Computed values

YIrP [P63/mmc] / DFT-r2SCAN / N(E<sub>F</sub>) including spin-orbit coupling: 0.59 per eV per atom / cohesive energy E<sub>c</sub> including the spin-orbit interaction: 5.93 eV per atom
Sc<sub>3</sub>Cu<sub>4</sub>Zn<sub>2</sub> [C2/m, monoclinic] / DFT-r2SCAN / nearest-neighbour Cu–Zn distance: 2.45 Å / nearest-neighbour Sc–Cu distance: 2.72 Å
BiGaO<sub>3</sub> [Pmc2<sub>1</sub>, orthorhombic] / DFT-r2SCAN / dE_g/dP: 6.8 meV/GPa / calculated change in band gap per unit volumetric strain: -0.65 eV / calculated volume deformation potential of the minimum direct band gap: -2.25 eV / bulk modulus: 95.2 GPa
Na2LiBe2H7 [P-421m] / DFT-r2SCAN / K/μ: 1.53 / speed of longitudinal sound waves: 6.97 km s⁻¹ / shear-wave speed c<sub>s</sub>: 4.12 km s⁻¹ / average speed of sound: 4.56 km s⁻¹ / Debye characteristic temperature: 628 K / minimal lattice thermal conductivity (k<sub>min</sub>): 1.8 W/(m·K)
La2AuGaTe5 [Cmc21] / r2SCAN+rVV10 / conduction-band effective mass: 0.21 m₀
HfCuAl [P-62m, hexagonal] / DFT-r2SCAN / calculated energy gap: 0.00 eV
YAu<sub>3</sub> [Pmmn, orthorhombic] / DFT-r2SCAN / shear modulus of elasticity: 28.0 GPa / modulus of elasticity in tension: 77.4 GPa / Poisson ratio (ν): 0.38 / mass per unit volume: 14.2 g/cm³ / bulk modulus: 109 GPa / universal anisotropy: 0.99
ScSeI [Pmmn, orthorhombic] / r2SCAN+rVV10 / hole mass along the a-axis: 0.24 m₀ / hole effective mass along [010]: 0.66 m₀ / hole effective mass along c: 1.6 m₀